{"formula": "UPt6Ga", "sg": "P4/mmm", "xc": "DFT-r2SCAN", "density [g/cm³]": 18.67, "energy above competing phases [meV/atom]": 44, "cohesive energy [eV/atom]": 5.93, "states at Fermi level [per eV per atom]": 0.53}
{"formula": "AgAlGe2Se4", "sg": "P21/c", "xc": "r2SCAN+rVV10", "density [g/cm³]": 5.10, "energy above competing phases [meV/atom]": 71, "cohesive energy [eV/atom]": 3.64}
{"formula": "SrWO4", "sg": "P21/c", "xc": "DFT-r2SCAN", "density [g/cm³]": 5.92, "energy above competing phases [meV/atom]": 65, "cohesive energy [eV/atom]": 6.35, "experiment": "SrWO4 (tetragonal, I41/a): density = 6.372 g/cm³ (X-ray)"}
{"formula": "CsAgZrS3", "sg": "P21/m", "xc": "r2SCAN+rVV10", "density [g/cm³]": 4.62, "energy above competing phases [meV/atom]": -37, "cohesive energy [eV/atom]": 4.61}